First-principles data

Cs$_5$AgCl$_4$ in I4/mmm, in the Cs$_5$AgBr$_4$ lattice / r2SCAN / mean NN distance: 3.588 Å / average distance from the Cl site to its 6 nearest neighbors: 3.664 Å